Calculated properties

| Compound | Space group | Case | Theory | Remark | Result |
|---|---|---|---|---|---|
| cubic Mo3Si (trimolybdenum silicide) | Pm-3n | substitutional Na impurity at the Mo site (Na_Mo) | PBEsol on r2SCAN geometries | not checked against measurements | defect formation energy of dissolved Na, chemical potentials fixed by bulk Na and bulk Mo 3.51 eV |
| Ga substituted for one Ta atom 3.7 Å beneath the N-terminated (10-11) surface of ε-TaN | - | - | BEEF-vdW on rescaled rev-vdW-DF2 geometries | the same calculation in rev-vdW-DF2 missed its lab check on pure metals | reaction energy of Ga-for-Ta substitution by GaH3 gas, with 3/2 H2(g) and solid Ta as by-products 2.86 eV |
| HCHO* dissociation to HCO* + H* on PF3/Rh(111) with 3.0 PF3 species/nm² | - | 1.01 nm² cell | rev-vdW-DF2 | not checked against measurements | surface reaction energy ΔE, each adsorbate in its own cell -0.50 eV |
| rhodium cluster (5 atoms) on SiO2 (α-cristobalite, (101) surface, 4.9 NH2 per nm²) | - | lowest form found, unreacted with the surface | GGA-PBEsol | the same calculation in r2SCAN+rVV10 missed its lab check; the surface is metastable, as it has a lower form | energy gain per atom on clustering of isolated adatoms (positive if clustering is favorable) 1.03 eV; per-atom energy with the bulk metal as zero 2.66 eV; average energy per atom needed to remove all atoms of the cluster from the surface to vacuum as free atoms 4.01 eV |